Calculated properties

ordered Hf0.75Ti0.25Se2, nanosheet by DFT (PBE) (remark: doubtful: the gap is so narrow that the bands may be inverted) => electron effective mass 0.41 m_e
In4TeSe2S (R3m), (0001)-plane biaxial strain: -2.25%, cell clamped out of plane by PBE+D3(BJ) => electron effective mass 0.08 m_e
PbSiP2 (R3m) by DFT (LDA) (remark: doubtful: the gap is so narrow that the bands may be inverted) => electron effective mass 0.30 m_e
Ga5AlP6 (Cm), (001)-plane biaxial strain: +2%, cell clamped out of plane by DFT (PBE) => electron effective mass 0.16 m_e
Cu2PbO2 (C2/c), biaxial ε∥ = -1.5%, (010) plane by DFT (PBE) => electron effective mass 0.43 m_e
α-CdSO4, (100)-plane biaxial strain: +3%, cell clamped out of plane by DFT (PBE) => electron effective mass 0.44 m_e
BiLaO3 (Pmm2) by r2SCAN+rVV10 => electron effective mass 0.38 m_e
AlBa2NbO6 (P4/mmm) by DFT (r2SCAN) (remark: doubtful) => electron effective mass 0.45 m_e
Sr3WO6 (R-3), keeping the Ca3WO6 lattice by DFT (r2SCAN) => electron effective mass 1.27 m_e
cubic GaN by DFT (PBE) => electron effective mass 0.14 m_e [measured: electron mass 0.15 m_e (zincblende, band edge)]
Al3P2As (P3m1) by MS2 => electron effective mass 0.33 m_e
AuAlTi2O6 (Pmm2), under an applied pressure of 15 GPa by DFT (PBEsol) (remark: doubtful) => electron effective mass 1.96 m_e